First-principles data

OH-terminated α-cristobalite SiO2(101) with 4.9 single Si-OH groups per nm², band of the O-H stretch of hydrogen-bonded OH bonded to Hf and Si (one mode per cell) at the reacting site before the step O-HfI3* + H2O → O-HfI2(OH)* + HI (earlier: HfI4 binds at O-H and loses I as HI), cell covering 1.6 square nanometres | GGA-PBEsol (remark: such values missed their lab check in r2SCAN+rVV10) | harmonic vibrational wavenumber ν̃ 3183 cm⁻¹